Computed values

r2SCAN run on PtSbAs (space group P213), (001) surface, 9.3 Å film finished: mean distance to the nearest neighbour = 2.511 Å, distance between the film's outermost nuclei = 7.743 Å, shortest distance between two atoms = 2.441 Å
HSE06 run on Y₃NbRu₄ (space group P4/mmm), Ni_{Ru} defect (8-fold site), 1 in 16 finished: density of states within about 0.4 eV of the Fermi level = 0.321 states/eV per atom
r2SCAN run on VRu₃(101̄0) surface (space group P6₃/mmc), 4.7 Å film finished: surface energy = 2.6 J/m²
CAM-B3LYP run on SrAl₂S₄ (space group Cccm), Sn_{Al} defect, 1 in 12 finished: computed gap between filled and empty levels = 3.604 eV, net spin moment of the cell = 1 μB, largest spin moment on one atom = 0.204 μB
LDA run on LuSbI₆ (space group C2), isolated sheet, 3 layers finished: computed band gap = 2.5 eV
SG4 run on LaPtSi2 (space group Cmcm), neutral La vacancy, 32-atom cell finished: density of states within about 0.4 eV of the Fermi level = 0.417 states/eV per atom
HSE06 run on Ca₂Pt₃Sn (space group R3̄m), Ni_{Pt} defect, 1 in 12 finished: substitution energy = 1.3 eV
r2SCAN run on La₂Pd₆Sn(101̄1) surface (space group P3̄m1), 11.6 Å film finished: surface energy = 1.2 J/m²
BEEF-vdW run on ScPtNiGa(112̄0) surface (space group P6̄m2), 6.2 Å film finished: computed band gap = 0.0 eV
r2SCAN run on Y₈Si₃Te₄Se (space group R3̄m), Cᵢ⁰ defect, 32-atom cell finished: density of states within about 0.4 eV of the Fermi level = 0.277 states/eV per atom
HSE06+D3 run on BaAg₂F₁₂ (space group P4̄m2) finished: density = 3.715 g/cm³, mean distance to the nearest neighbour = 1.939 Å, lattice constant a = 6.200 Å, lattice constant c = 6.757 Å, mean distance from Ag to its 6 nearest neighbours = 1.881 Å
MACE-MPA-0 (machine-learned potential) run on CaPbAg₂Bi₂ (space group Cm) finished: volume = 28 Å³ per atom
SOGGA run on In4GaAs3Sb2 (space group Cm), (010) surface, 8.7 Å film finished: electron affinity = 3.8 eV
MEAM (force field) run on Ag₂Cu₇(1 0 1) surface (space group I4/mmm), 10.9 Å film finished: surface energy = 1.2 J/m²
PBEsol+DMFT run on CoPd₂PtSe₆ (space group R3̄) finished: largest lasting moment of a d shell in the paramagnet = 0.296 μB, largest instantaneous moment of a d shell = 1.429 μB, mass enhancement of the quasiparticles = 1.169
SOGGA run on Lu₃ScGe₄ (space group Cm) finished: density of states within about 0.4 eV of the Fermi level = 0.453 states/eV per atom, energy of mixing from ScGe and LuGe in the Cmcm structure = 6.653 meV/atom
r2SCAN run on HfNbMnCo (space group F-43m), neutral Mn vacancy, 32-atom cell finished: density of states within about 0.4 eV of the Fermi level = 0.561 states/eV per atom, spin polarisation near the Fermi level = 45.21 %, net spin moment of the cell = 8.323 μB, largest spin moment on one atom = 1.519 μB
HSE06 run on PtSnS(1 0 0) surface (space group Pca2₁), 15.3 Å film finished: computed band gap = 0.5 eV
mBEEF run on Hf₂Sn(0 0 1) surface (space group I4/mmm), 4.8 Å film finished: density of states within about 0.2 eV of the Fermi level = 1.373 states/eV per atom
PET-OMat-S (machine-learned potential) run on Y₃Co₂ (space group P3̄m1) finished: energy of formation = -0.1 eV per atom
r2SCAN run on Ta₃W₄ (space group I4/mmm) finished: density of states within about 0.4 eV of the Fermi level = 0.590 states/eV per atom
HSE12 run on ordered In₀.₂Al₀.₈As₀.₆Sb₀.₄ (space group Cm) (remark: doubtful) finished: mean electron mass = 0.11 electron masses
HSE06 run on La₃RhAl₃Ge₂(101̄0) surface (space group P6̄2m), 6.2 Å film (remark: doubtful: it includes the strain energy of another functional's geometry) finished: surface energy = 1.1 J/m²
TM run on A15 Mo₃Ir finished: density of states within about 0.4 eV of the Fermi level = 1.096 states/eV per atom